First-principles data

[GGA-PBE] (001) Rb3Cu4Se4 surface in C2/m: E_vac − E_F = 2.16 eV
[drift-diffusion with the PBEsol/HSE06 barrier] HfN/HfO2 (2.83 nm)/SiO2 (0.5 nm) gate stack with 1 Al in the cap plane and 2 C plus 1 N in the oxygen plane: Vth = 0.404 V, channel charge density = 4.24 10¹²/cm²
[r²SCAN] Eu2Pd4As3 in I-4m2 (remark: the magnetic order is undecided): maximum local magnetic moment = 6.75 Bohr magnetons, saturation magnetisation μ_0M_s = 0.87 T, abs((N_↑ − N_↓)/(N_↑ + N_↓)) at E_F = 51 %, E(lowest non-FM order) − E(FM) = 1 meV per magnetic atom
[r2SCAN+rVV10] Li2B3N3Te in P321: computed E_g = 2.91 eV
[GGA-PBE] Ti2Os in I4/mmm: calculated density = 10.22 g/cc, E_coh = 6.80 eV per atom, electronic density of states at the Fermi level N(E_F) = 1.11 per eV per atom
[HSE] Sr3Ga2O5Se in P4/mmm: computed E_g^dir = 1.76 eV
[r2SCAN] ⅓ As + ⅓ OH + ⅓ Sb on Si(111) at +1.4% strain: ionisation potential I_p = 4.88 eV, χ = 4.22 eV
[r²SCAN] Ra2FeNbO6 in P6_3mc: maximum local magnetic moment = 3.82 Bohr magnetons, saturation magnetisation μ_0M_s = 0.00 T, E(lowest non-FM order) − E(FM) = -4 meV per magnetic atom